{"formula": "BaNiIn4", "sg": "Pmma", "xc": "PBE", "total magnetic moment per atom [μB per atom]": 0.00}
{"formula": "bcc Fe", "sg": "Im-3m", "xc": "PBEsol", "total magnetic moment per atom [μB per atom]": 2.11, "measured": "saturation moment per atom = 2.219 μB (0 K)"}
{"formula": "Br2Co", "case": "nanosheet", "xc": "LAK", "total magnetic moment per atom [μB per atom]": 1.00}
{"formula": "NiGaF5", "sg": "Cmcm", "xc": "r2SCAN", "total magnetic moment per atom [μB per atom]": 0.00}
{"formula": "FeNiPdPt", "sg": "Pmmm", "case": "(010) in-plane biaxial strain of -3.6%", "xc": "BLYP", "total magnetic moment per atom [μB per atom]": 1.12}
{"formula": "BCo2", "sg": "I4/mcm", "xc": "r2SCAN", "total magnetic moment per atom [μB per atom]": 0.90, "measured": "saturation moment per atom = 0.507 μB (printed per 3d atom)"}
{"formula": "Cl2Cu", "sg": "Pnnm", "case": "(010) in-plane biaxial strain of -1%", "xc": "LDA", "total magnetic moment per atom [μB per atom]": 0.00}
{"formula": "IrCo2", "sg": "P3m1", "case": "-3% biaxial strain in the (0001) plane", "xc": "PBE", "total magnetic moment per atom [μB per atom]": 0.00}
{"formula": "Co4CuNi3", "sg": "Pmmm", "xc": "PBEsol", "total magnetic moment per atom [μB per atom]": 1.07}
{"formula": "C4Cr5Sr2", "sg": "C2/m", "xc": "PBE", "total magnetic moment per atom [μB per atom]": 0.00}
{"formula": "Zr4Cr2C3N3", "sg": "P4mm", "case": "spins ferromagnetic", "xc": "LDA", "remark": "doubtful: the run may have ended in a false, metastable or unconverged electronic or spin state", "total magnetic moment per atom [μB per atom]": 0.00}
{"formula": "VHfSSe3", "sg": "P3m1", "case": "spins ferromagnetic", "xc": "PBE+D3(BJ)", "total magnetic moment per atom [μB per atom]": 0.17}
{"formula": "AgZnVF6", "sg": "P-31c", "xc": "PBE+U", "total magnetic moment per atom [μB per atom]": 0.22}
{"formula": "Ni2PdPt", "sg": "Cmmm", "xc": "LAK", "total magnetic moment per atom [μB per atom]": 0.64}
{"formula": "AlCrF5", "sg": "Immm", "xc": "LDA", "total magnetic moment per atom [μB per atom]": 0.57}
{"formula": "S6SeSn2TaTeV", "sg": "P3m1", "case": "(0001) in-plane biaxial strain of +2.4%", "xc": "r2SCAN", "total magnetic moment per atom [μB per atom]": 0.15}
{"formula": "Ca7NiIr2O12", "sg": "R32", "xc": "PBE+U", "total magnetic moment per atom [μB per atom]": 0.00}
{"formula": "Co2IrPt", "sg": "I-4m2", "xc": "PBEsol", "total magnetic moment per atom [μB per atom]": 0.76}
{"formula": "CoO2Zn", "sg": "P-4m2", "xc": "r2SCAN", "total magnetic moment per atom [μB per atom]": 0.00}
{"formula": "CoFeNbSi", "sg": "F-43m", "xc": "LDA", "total magnetic moment per atom [μB per atom]": 0.49}
{"formula": "Co7Fe", "sg": "Pmm2", "xc": "LDA", "total magnetic moment per atom [μB per atom]": 1.66}
{"formula": "O5VW", "sg": "Pmn21", "case": "pressure: 6 GPa", "xc": "PBEsol", "total magnetic moment per atom [μB per atom]": 0.11}
{"formula": "Co2Cu2Ni", "sg": "R3m", "xc": "LAK", "total magnetic moment per atom [μB per atom]": 0.86}
{"formula": "CrLiO7P2", "sg": "P21", "xc": "r2SCAN", "total magnetic moment per atom [μB per atom]": 0.27}
{"formula": "Co3Fe4Ni", "sg": "P4/mmm", "case": "P4/mmm ordering, 33% unlike pairs", "xc": "r2SCAN", "total magnetic moment per atom [μB per atom]": 2.28}
{"formula": "Sr4TiCr6O16", "sg": "I-43m", "xc": "PBE+U", "total magnetic moment per atom [μB per atom]": 0.59}
{"formula": "Ba2O6RuTi", "sg": "P4/mmm", "xc": "LDA", "total magnetic moment per atom [μB per atom]": 0.00}
{"formula": "MgMo", "sg": "Pm-3m", "case": "lattice fixed to that of TiMg", "xc": "PBE", "remark": "doubtful", "total magnetic moment per atom [μB per atom]": 0.63}
{"formula": "CoCs2KO3", "sg": "P21/c", "xc": "r2SCAN", "total magnetic moment per atom [μB per atom]": 0.00}
{"formula": "CrMnP2S6", "sg": "C2", "case": "+1.5% biaxial strain in the (001) plane", "xc": "r2SCAN", "total magnetic moment per atom [μB per atom]": 0.75}
{"formula": "F3FeLi", "sg": "Cmc21", "xc": "PBE+U", "total magnetic moment per atom [μB per atom]": 0.00}
{"formula": "ordered MnTe0.5Se0.5", "sg": "P3m1", "case": "spin-polarized, FM", "xc": "optB88-vdW", "total magnetic moment per atom [μB per atom]": 2.48}